| compound | case | method | remark | result |
|---|---|---|---|---|
| Zn + W system (two neutral atoms in free space) | lowest electronic state found, relative to the separate atoms | scalar-relativistic PBE0 | not checked against measurements; lacks spin-orbit coupling, which matters here | interaction energy at a separation of 1 Å 161.4 eV; interaction energy at a separation of 1.1 Å 101.8 eV; interaction energy at a separation of 1.2 Å 65.06 eV; interaction energy at a separation of 1.3 Å 42.34 eV; interaction energy at a separation of 1.4 Å 28.02 eV; interaction energy at a separation of 1.5 Å 18.73 eV |
| Mg and Ta co-doped wurtzite AlN (8.33% and 4.17% of cation sites, respectively) | stress-free, one quasi-random Al42Mg4Ta2N48 cell | hybrid DFT (HSE06) | this method missed its lab check | calculated band gap (counting any defect levels) 4.28 eV |